Q: What does r²SCAN+rVV10 give for HfCo2Bi (space group P3)?
A: The mass per unit volume is 12.21 g/cm³, the formation energy with respect to competing phases is 79 meV atom⁻¹, the cohesive energy is 4.98 eV per atom and the total density of states (TDOS) at E$_F$ is 0.30 per eV per atom.

Q: What does r2SCAN give for HfFeCu$_2$ (space group R3m)?
A: The mass per unit volume is 10.88 g/cm³, the formation energy with respect to competing phases is 32 meV atom⁻¹, the cohesive energy is 4.86 eV per atom and the total density of states (TDOS) at E$_F$ is 0.59 per eV per atom.

Q: What does r2SCAN give for Ca$_4$P$_2$Se (space group Pbam)?
A: The mass per unit volume is 2.65 g/cm³, the formation energy with respect to competing phases is 103 meV atom⁻¹ and the cohesive energy is 4.03 eV per atom.

Q: What does r²SCAN+U give for Ca2Cu3Mn3Tc8O24 (space group P-4m2)?
A: The mass per unit volume is 6.18 g/cm³, the formation energy with respect to competing phases is 48 meV atom⁻¹ and the total density of states (TDOS) at E$_F$ is 0.15 per eV per atom.

Q: What does r2SCAN give for Nb$_{10}$C$_7$ (space group C2/m)?
A: The mass per unit volume is 7.60 g/cm³, the formation energy with respect to competing phases is 48 meV atom⁻¹, the cohesive energy is 7.53 eV per atom and the total density of states (TDOS) at E$_F$ is 0.34 per eV per atom.

Task: estimate the r2SCAN result for Ni8Pt (space group I4/mmm).
Answer: mass per unit volume 11.02 g/cm³, formation energy with respect to competing phases 8 meV atom⁻¹, cohesive energy 4.80 eV per atom and total density of states (TDOS) at E$_F$ 1.19 per eV per atom

Task: estimate the r2SCAN result for CoZn$_2$In (space group Pmmm).
Answer: mass per unit volume 7.31 g/cm³, formation energy with respect to competing phases 255 meV atom⁻¹, cohesive energy 2.32 eV per atom and total density of states (TDOS) at E$_F$ 0.46 per eV per atom

Q: What does r²SCAN+rVV10 give for Ba$_2$Mn$_2$Zn$_2$As$_2$Te$_3$ (space group I$\bar{4}$m2)?
A: The mass per unit volume is 5.79 g/cm³, the formation energy with respect to competing phases is 46 meV atom⁻¹ and the cohesive energy is 3.57 eV per atom.

Q: What does r2SCAN give for CoMn$_4$FeN$_4$ (space group Cmmm)?
A: The mass per unit volume is 6.38 g/cm³, the formation energy with respect to competing phases is 88 meV atom⁻¹, the cohesive energy is 4.57 eV per atom and the total density of states (TDOS) at E$_F$ is 0.28 per eV per atom.

Q: What does optB86b-vdW give for BiGaO$_3$ (space group I4/m)?
A: The mass per unit volume is 7.96 g/cm³ and the formation energy with respect to competing phases is 36 meV atom⁻¹.

Q: What does r2SCAN give for NiCuSi$_2$ (space group I$\bar{4}$m2)?
A: The mass per unit volume is 5.89 g/cm³, the formation energy with respect to competing phases is 25 meV atom⁻¹, the cohesive energy is 4.73 eV per atom and the total density of states (TDOS) at E$_F$ is 0.24 per eV per atom.

Q: What does r²SCAN+rVV10 give for Pt$_2$SnVSe$_6$ (space group Pnnm)?
A: The mass per unit volume is 7.96 g/cm³, the formation energy with respect to competing phases is 56 meV atom⁻¹, the cohesive energy is 4.26 eV per atom and the total density of states (TDOS) at E$_F$ is 0.21 per eV per atom.

Q: What does r²SCAN+rVV10 give for CoRhBi (space group I$\bar{4}$m2)?
A: The mass per unit volume is 11.12 g/cm³, the cohesive energy is 4.10 eV per atom and the total density of states (TDOS) at E$_F$ is 0.937 per eV per atom.

Q: What does r²SCAN+rVV10 give for FeTa$_3$N$_6$ (space group Ia$\bar{3}$)?
A: The mass per unit volume is 10.04 g/cm³, the formation energy with respect to competing phases is 74 meV atom⁻¹ and the cohesive energy is 6.89 eV per atom.

Task: estimate the r2SCAN result for Cr2InSi (space group P4/nmm).
Answer: mass per unit volume 6.19 g/cm³, formation energy with respect to competing phases 229 meV atom⁻¹, cohesive energy 3.43 eV per atom and total density of states (TDOS) at E$_F$ 0.43 per eV per atom

Q: What does r2SCAN give for Ba$_3$ScPtBi$_4$ (space group Cm) (no spin)?
A: The mass per unit volume is 7.75 g/cm³, the cohesive energy is 3.77 eV per atom and the total density of states (TDOS) at E$_F$ is 0.347 per eV per atom.

Task: estimate the r²SCAN+rVV10 result for LaMn$_2$SnBi$_5$ (space group P2$_1$/m).
Answer: mass per unit volume 9.01 g/cm³, formation energy with respect to competing phases 35 meV atom⁻¹, cohesive energy 3.33 eV per atom and total density of states (TDOS) at E$_F$ 0.34 per eV per atom

Task: estimate the r2SCAN result for PdTaBO6 (space group P42/m).
Answer: mass per unit volume 7.79 g/cm³, formation energy with respect to competing phases 318 meV atom⁻¹ and cohesive energy 5.71 eV per atom

Q: What does r2SCAN give for Zn (space group I4/mmm)?
A: The mass per unit volume is 7.41 g/cm³, the cohesive energy is 1.44 eV per atom and the total density of states (TDOS) at E$_F$ is 0.239 per eV per atom.
Measurements on Zn (hcp, P63/mmc) find a cohesive energy of 1.3 eV per atom (298 K). Measurements on Zn (hexagonal, P63/mmc) find a density of 7.133 g/cm³ (293 K).

Task: estimate the r2SCAN result for CrNb$_{15}$O$_{13}$ (space group P4/nmm).
Answer: mass per unit volume 7.42 g/cm³, formation energy with respect to competing phases 14 meV atom⁻¹, cohesive energy 6.70 eV per atom and total density of states (TDOS) at E$_F$ 0.36 per eV per atom

Task: estimate the r2SCAN result for LaCu$_3$O$_6$ (space group P$\bar{3}$m1).
Answer: mass per unit volume 5.54 g/cm³, formation energy with respect to competing phases 92 meV atom⁻¹ and cohesive energy 4.63 eV per atom

Q: What does r2SCAN give for CaCuMgVSe$_4$ (space group P1)?
A: The mass per unit volume is 4.83 g/cm³, the formation energy with respect to competing phases is 92 meV atom⁻¹ and the cohesive energy is 4.04 eV per atom.

Q: What does r2SCAN give for SrCoPd (space group C2/m)?
A: The mass per unit volume is 6.50 g/cm³, the formation energy with respect to competing phases is 40 meV atom⁻¹, the cohesive energy is 3.90 eV per atom and the total density of states (TDOS) at E$_F$ is 0.45 per eV per atom.

Q: What does r2SCAN give for Ti$_6$CuGa (space group F4$_1$32)?
A: The mass per unit volume is 5.55 g/cm³, the formation energy with respect to competing phases is 14 meV atom⁻¹, the cohesive energy is 4.56 eV per atom and the total density of states (TDOS) at E$_F$ is 0.78 per eV per atom.